Calculated properties

Compound & Space group & Theory & Remark & Formation energy [eV per atom] \\
\hline
Bi3SbSe6 & Pm & r2SCAN+D3(BJ) & - & -0.40 \\
HfVP & P-62m & r2SCAN & doubtful & -1.12 \\
As2 Pd2 Y1 & P3̄m1 & HSE06 & - & -0.95 \\
F6 Ge1 Li1 Tl1 & P312 & r2SCAN & - & -2.70 \\